The ligand transfer O* + CF4 → O-CF3* + F*, which hands F to a top Si atom (originally bonded to 4 O) on amorphous SiO2 bearing 1.4 free OH groups per nm² (1.45 nm² cell) was studied in transition-state theory on ωB97M-V//r2SCAN+rVV10 (remark: not checked against measurements; a lower path may exist; one patch of a glass that a learned potential made; the site is in a strained three-membered ring; the surface is metastable, as it has a lower form), where its log10 of the pseudo-first-order rate constant in s⁻¹ per free site, from the gas at 1 Torr and 150 °C equals -35.5, its log10 of the pseudo-first-order rate constant in s⁻¹ per free site, from the gas at 1 Torr and 250 °C equals -28.4, its log10 of the pseudo-first-order rate constant in s⁻¹ per free site, from the gas at 1 Torr and 350 °C equals -23.5, its log10 of the rate coefficient in s⁻¹ for crossing the activation barrier from the adsorbed state, 150 °C equals -28.3, its log10 of the rate coefficient in s⁻¹ for crossing the activation barrier from the adsorbed state, 250 °C equals -20.6 and its log10 of the rate coefficient in s⁻¹ for crossing the activation barrier from the adsorbed state, 350 °C equals -15.4.